Computed values

## rhombohedral Rb2PbCr2O8 (space group R-3m)
DFT-r2SCAN results
ρ_calc: 4.85 g cm⁻³
formation energy with respect to competing phases: -7 meV atom⁻¹
E_coh per atom: 4.60 eV/atom

## AgZnVO4 (space group Pc)
DFT-r2SCAN results
ρ_calc: 4.43 g cm⁻³
E_coh per atom: 4.70 eV/atom